{"compound": "Li2PbGeS4", "space_group": "P-421m", "method": "PET-OMat-S (machine-learned potential)", "energy relative to the I-42m order [meV/atom]": 249.2}